Simulation summary

- BK2O4Sc in I-4: SevenNet-0 (machine-learned potential) lowest optical phonon at the zone centre (negative if imaginary) 47.58 cm⁻¹
- AlInN3Sc in P3m1, biaxially strained by +1% in the (0001) plane: QSGW calculated band gap 3.5 eV
- KRb3Cl4F4 in Amm2: DFT-HSE06 volume 25 Å³ per atom
- defect chalcopyrite CdGa2Te4 in I-4: revPBE0 calculated band gap 2.6 eV
- H2HfSe in Pmn2_1: DFT-r2SCAN lattice constant a 3.486 Å, lattice constant b 5.001 Å, lattice constant c 5.493 Å, density 8.998 g/cm³, mean distance to the nearest neighbour 2.138 Å
- As2Mg in I4_122: DFT-PBEsol hole mass (harmonic mean over directions) 0.244 m_e, shear modulus (Hill average) 16.29 GPa, Young's modulus (Hill average) 43.13 GPa, elastic constant C11 46.00 GPa, elastic constant C12 37.00 GPa, elastic constant C13 31.27 GPa
- In2PbRb2Sn in P4mm: DFT-HSE06 lowest optical phonon at the zone centre (negative if imaginary) 25.01 cm⁻¹
- BaEuGe4Ir2Ru2 in C222: PBEsol+U+SOC magnetic moment 0.7 μB per atom